First-principles data

| Formula | System | Theory | Remark | Result |
|---|---|---|---|---|
| amorphous In-Ga-Zn-O (In:Ga:Zn = 1:3:2) | O atom (neighbours Ga at 1.79 Å (which has 4 O), Zn at 1.87 Å (5 O), In at 2.12 Å (4 O); 3.97 Å from the defect) at an O vacancy holding one H (charge -1; as H on metal; the missing O was bonded to 1 In and 3 Ga; nearest metals Ga at 1.8 Å, Ga at 2.2 Å, In at 2.2 Å, Ga at 2.4 Å and Ga at 3.0 Å) | LAK on r2SCAN geometries | such values missed their lab check; a learned potential made the glass; metals trap two of the electrons, and in HSE06 such forms are almost never as stable as charge +1; includes a lasting rearrangement of the glass | electric quadrupole coupling constant C_Q of the O-17 nucleus 3.89 MHz; η (EFG) 0.31 |
| layered hexagonal Al0.75Sc0.25N doped with 8.33 cat% B, held flat | on a wurtzite-phase (0001) template at +2% epitaxial strain, single quasirandom Al32Sc12B4N48 supercell | r2SCAN | not checked against measurements | lattice constant a 3.274 Å; unit-cell edge c 4.467 Å |
| a free-standing (101) film of 6 cation layers cut from polar orthorhombic (Pca21) HfO2 | polar axis c, with 1 × (OH⁻ added on the positive face and H⁺ added on the negative face) per 36 Å² cell | PBEsol on r2SCAN+rVV10 geometries | not checked against measurements; sensitive to the arrangement of H | vacuum level of the positively polarized surface relative to the negatively polarized surface 0.10 eV |
| OH adsorbed on hydroxylated α-Al2O3(0001), with 15.3 bridging OH per nm² | coverage 0.73 per nm², reacted: OH2 (with H from the surface, unbound) | RPBE-D3//r2SCAN+rVV10 | not checked against measurements; other products may be lower | E_ads for reactive adsorption from the gas phase (negative if exothermic) -1.00 eV |
| amorphous In-Ga-Zn-O (In:Ga:Zn = 1:1:2) | In atom (neighbours O at 2.08, 2.11, 2.14, 2.15 and 2.23 Å; nearest metal Zn at 3.06 Å; 4.76 Å from the defect) at an O vacancy (charge +1; the missing O was bonded to 2 In, 1 Ga and 1 Zn; nearest metals Ga at 1.9 Å, In at 2.1 Å, Zn at 2.5 Å, In at 2.7 Å and Ga at 3.0 Å) | r2SCAN | a learned potential made the glass; this form is never the stable one in HSE06 | s-orbital spin population in the atom's PAW sphere 0.005 electrons; p-electron spin moment of the atom within its PAW sphere 0.004 electrons; nd↑ − nd↓ in the atom's PAW sphere 0.001 electrons |
| low-density amorphous InGaZnO4 (4.75 g/cm³) | O atom (neighbours Ga at 1.81 Å (which has 3 O), Zn at 1.91 Å (4 O), In at 2.08 Å (5 O); 3.01 Å from the defect) at an O vacancy (charge +1; the missing O was bonded to 1 In and 2 Ga; nearest metals In at 1.8 Å, Ga at 1.8 Å, Ga at 2.8 Å, Ga at 3.2 Å and Zn at 3.6 Å) | r2SCAN | a learned potential made the glass; this form is never the stable one in HSE06 | s-orbital spin population in the atom's PAW sphere 0.004 electrons; p-electron spin moment of the atom within its PAW sphere 0.050 electrons |
| non-crystalline SiO2 with 4.1 surface OH groups per square nanometer | reaction Mo(CO)6 → Mo(CO)5* + CO at a full inhibitor layer of butyltrihydroxysilane (bound by Si(nBu)(OH)3 + H* → SiC4H11O2* + H2O; 2.8 per nm²), less one molecule per cell,, slab cell with a surface area of 1.45 nm² | rev-vdW-DF2//r2SCAN+rVV10 | not checked against measurements; one patch of a glass that a learned potential made; the separated products may be too high; the slab has a lower form | overall reaction energy, separated reactants to separated products 0.66 eV |
| wurtzite AlN | O in an interstitial position, defect conc. 1E20/cm³, charge 0 | r2SCAN + T-matrix and Boltzmann transport | this method missed its lab check | average rate of phonon scattering by defects at 2 THz 0.43 ns⁻¹; average rate of phonon scattering by defects at 3 THz 2.6 ns⁻¹; average rate of phonon scattering by defects at 4 THz 14 ns⁻¹; average rate of phonon scattering by defects at 6 THz 120 ns⁻¹; average rate of phonon scattering by defects at 8 THz 93 ns⁻¹; average rate of phonon scattering by defects at 12 THz 55 ns⁻¹ |
| gas-phase reaction ZrCl3(NEtMe) → ZrCl2(NEtMe) + Cl | - | a collision-limit estimate on ωB97M(2)//PBE0-D3(BJ) | not checked against measurements | log10 of the upper limit to the high-pressure-limit rate constant (s⁻¹) at 200 °C -37.1; log10 of the upper limit to the high-pressure-limit rate constant (s⁻¹) at 300 °C -27.7; log10 of the upper limit to the high-pressure-limit rate constant (s⁻¹) at 400 °C -21.1 |
| H⁻ formation from CF3CH=CHF by gas-phase DEA with CF3CHCF as the neutral co-product | parent molecule: (E)-1,3,3,3-tetrafluoropropene | B2GP-PLYP-D3(BJ)//ωB97X-D3(BJ) | not checked against measurements | Eth (thermochemical, 0 K) 4.29 eV |
| removal of one chlorine atom from an isolated GeCl2 molecule to leave GeCl | - | ωB97M-V//ωB97X-D3(BJ) | not checked against measurements | bond dissociation energy D_0 4.07 eV |
| anion dissociation (PHCl2⁻ → PHCl + Cl⁻, gas phase) | - | ωB97M-V//ωB97X-D3(BJ) | not checked against measurements | dissociation energy (T = 0 K) 1.05 eV |